Simulation summary

Q: What does r²SCAN give for K2MgWO2(PO4)2 in P1?
A: The shortest P–O distance is 1.50 Å, the shortest W–O distance is 1.75 Å, the shortest Mg–O distance is 1.99 Å and the shortest K–O distance is 2.60 Å.

Q: What does r²SCAN give for Y4InAl3 in P4/mmm?
A: The maximum ρλ over the transport axes is 52.1 ×10⁻¹⁶ Ω m².

Task: estimate the r²SCAN result for BaCdGaF7 in C2/c.
Answer: effective electron mass along c* 0.52 mₑ, electron m* (∥ b) 0.56 mₑ and effective mass of electrons along the crystallographic a axis 0.64 mₑ

Q: What does HSE give for AgMnVCl6 in P-31c?
A: The computed direct gap E_g^dir is 2.17 eV.

Task: estimate the r2SCAN+U shifted to the HSE06 gap result for CaUO3 in Pmma.
Answer: index of refraction for a-polarized light (589 nm) 2.14, index of refraction along b at a wavelength of 589 nm 2.30 and c-axis refractive index at 589 nm 2.11

Task: estimate the r²SCAN result for Y2FeAl3 in P63/mmc.
Answer: average Bader charge of Y 1.43 e, average Bader charge of Fe -1.21 e and average Bader charge of Al -0.55 e

Q: What does r2SCAN+rVV10 give for Na2PuBr5 in Cmcm?
A: The effective mass of electrons is 10.00 mₑ.

Task: estimate the r²SCAN result for Sc2AgAu in P4/mmm.
Answer: K_0 103 GPa

Q: What does r²SCAN give for Y2Pd4GaAl3 in P-4m2?
A: The Y 4d electron count per atom (filled states) is 1.9, the band center ε_4d − E_F of occupied Y states is -2.28 eV, the Pd 4d electron count per atom (filled states) is 9.3, the band center ε_4d − E_F of occupied Pd states is -3.78 eV, the Ga 4s electron count per atom (filled states) is 1.1 and the band center ε_4s − E_F of occupied Ga states is -6.81 eV.

Task: estimate the r²SCAN result for MgSiTeO6 in P-31c.
Answer: electron density-of-states effective mass 0.53 mₑ, N_c at 300 K 9.7e+18 per cm³, ΔE to next CB 0.55 eV, valence-band hole effective mass 5.3 mₑ, m_h* (DOS) 17 mₑ and effective DOS N_v (T = 300 K) 1.7e+21 per cm³

Task: estimate the r2SCAN+rVV10 result for SrTeS3 in P21/m.
Answer: E_form -0.93 eV atom⁻¹

Task: estimate the r2SCAN+rVV10 result for La4Bi2AsP in P2/m.
Answer: reflectance (λ = 450 nm) 38 %, reflectance (λ = 550 nm) 33 %, reflectance (λ = 633 nm) 31 % and reflectance (λ = 650 nm) 32 %

Q: What does r²SCAN give for CaAgTi(PO4)3 in R3c?
A: The Ag-site V_zz is 2.80 ×10²¹ V/m², the Ag-site field-gradient asymmetry parameter is 0.00, the Ca-site V_zz is -4.68 ×10²¹ V/m², the Ca-site field-gradient asymmetry parameter is 0.00, the magnitude of the Ca quadrupole coupling constant is 4.61 MHz and the highest Ca NQR frequency is 0.989 MHz.

Q: What does r²SCAN give for Mn2Al3Si in Fd-3m?
A: The shortest Mn–Si distance is 2.41 Å and the shortest Mn–Al distance is 2.54 Å.

Q: What does r²SCAN give for HfZn22 in Fd-3m?
A: The C11 is 159 GPa, the C12 is 66.9 GPa and the C44 is 57.6 GPa.

Q: What does r²SCAN give for CsPaIrO6 in Imma?
A: The hull distance is 29 meV atom⁻¹, the cohesive energy is 5.62 eV atom⁻¹, the ρ_calc is 6.88 g/cm3 and the formation energy with SOC is -2.179 eV atom⁻¹.